Computed values

CaAg2O4 in I41/a, (211) surface; r2SCAN+rVV10 (remark: may be polar); surface formation energy: 1.42 J m-2
Nb8Tc (1 0 1) in I4/mmm, #139; r2SCAN; surface formation energy: 2.60 J m-2
Mg3ZnS4 in P-43m, (331) surface; r2SCAN; surface formation energy: 0.82 J m-2
BiCuTe2 in P3m1, (01-13) surface; r2SCAN+rVV10; surface formation energy: 0.36 J m-2
TlAsO4 (thallic arsenate) in I41/a, #88, (1 1 8) surface plane; r2SCAN+rVV10; surface formation energy: 0.98 J m-2
K2W2O7 (dipotassium ditungstate) in P21/c, #14, (0 1 0) surface plane; r2SCAN; surface formation energy: 0.21 J m-2
IrPtB (1 0 0) in Fdd2, #43; r2SCAN; surface formation energy: 2.13 J m-2
NaBa2O (0 2 1) in Cmme, #67; r2SCAN; surface formation energy: 0.26 J m-2
V5P3 (0001) in P63/mcm, #193; r2SCAN; surface formation energy: 1.62 J m-2
Cs2PtF6 in P-3m1, (01-12) surface; r2SCAN+rVV10; surface formation energy: 0.27 J m-2
Mn2Co3Al (10-13) in P-3m1, #164; r2SCAN; surface formation energy: 2.51 J m-2
YMn6Sn6 in P6/mmm, (10-10) surface; r2SCAN; surface formation energy: 0.89 J m-2
ordered Mg0.25Cd0.75Se (2 1 1) in P-43m, #215; r2SCAN; surface formation energy: 0.58 J m-2
Zr5AlSn2 (1 1 2) in I4/mcm, #140; PBEsol; surface formation energy: 1.83 J m-2
Cu3GeSe4 (1 1 1) in I-42m, #121; r2SCAN+rVV10; surface formation energy: 0.66 J m-2
CaBi2Se4 (0001) in R-3m, #166; r2SCAN; surface formation energy: 0.04 J m-2
SrCaMn(PO4)2 (0 1 -1) in P-1, #2; r2SCAN+U; surface formation energy: 0.45 J m-2
Zn2NiSeO6 in R3, (2-1-13) surface; r2SCAN+U (remark: may be polar); surface formation energy: 1.11 J m-2
Sr3Zn2Bi4 (1 0 -1) in C2/m, #12; r2SCAN+rVV10; surface formation energy: 0.54 J m-2
Mn3Co3Ga2 (0 0 1) in P-4m2, #115; r2SCAN; surface formation energy: 1.87 J m-2
LiMgAlMo3O12 (01-15) in R-3, #148; r2SCAN; surface formation energy: 0.51 J m-2
Ag2HgSnTeS3 (0 1 0) in Cm, #8; r2SCAN+rVV10; surface formation energy: 0.46 J m-2
Zr5AuIn2 (1 0 1) in P4/mmm, #123; PBEsol; surface formation energy: 1.82 J m-2
MgZnTeS (11-20) in R3m, #160; r2SCAN+rVV10; surface formation energy: 0.54 J m-2
CaFe2O4-type NaRu2O4 (0 1 1); r2SCAN; surface formation energy: 1.32 J m-2
Fe4AlGe (01-12) in P3m1, #156; r2SCAN; surface formation energy: 1.59 J m-2
CaB2C2 (0 0 1) in I4/mcm, #140; r2SCAN; surface formation energy: 1.39 J m-2
ErMnAl (2 1 1) in Imma, #74; r2SCAN; surface formation energy: 1.50 J m-2
Ba3BP3O12 (0 0 1) in Ibca, #73; r2SCAN; surface formation energy: 0.34 J m-2
AgMg2InTe4 in I-42m, (211) surface; r2SCAN; surface formation energy: 0.43 J m-2
ordered Ga0.875Al0.125P (1 1 0) in F-43m, #216; r2SCAN; surface formation energy: 0.93 J m-2
GdCrO3 in Pnma, (100) surface; r2SCAN+U; surface formation energy: 1.70 J m-2